First-principles data

| formula | case | method | remark | mean out-of-plane polar cation–anion displacement δz in the bulk crystal [Å] |
|---|---|---|---|---|
| a shorted capacitor of polar (Pca21) ZrO2 (001) between Au(111) electrodes | 8 cation planes thick, fcc Au strained to fit the film, abrupt single-domain model, polarization counted from cubic fluorite | r2SCAN+rVV10 | not checked against measurements | 0.29 |
| MFM capacitor at V = 0 (film: Pca21 Hf₀.₅Zr₀.₅O₂ (001), both electrodes: RuO₂ (100) with O termination) | 8 cation planes thick, ordered alloy, rutile RuO2 strained to fit the film, abrupt single-domain model, polarization counted from cubic fluorite, with 1/2 O removed and 1/2 N added for each outermost cation at its top interface, polarized away from the top interface | r2SCAN+rVV10 | not checked against measurements | 0.29 |
| a shorted capacitor of polar (Pca21) Hf0.5Zr0.5O2 (001) between Mo(110) electrodes | 8 cation planes thick, ordered alloy, bcc Mo strained to fit the film, abrupt single-domain model, polarization counted from cubic fluorite, with Pt in place of the metal of the electrode's first plane at its top interface, polarized away from the top interface | r2SCAN+rVV10 | not checked against measurements | 0.29 |
| shorted thin-film capacitor of wurtzite-structured Al₀.₈₆B₀.₁₄N(0001) with Ti-terminated TiN(111) as top and bottom electrodes | monodomain ordered-alloy slab of 8 cation planes, minority cations forming zigzag chains, NaCl-structure TiN strained to be commensurate with the slab | r2SCAN+rVV10 | not checked against measurements | 0.56 |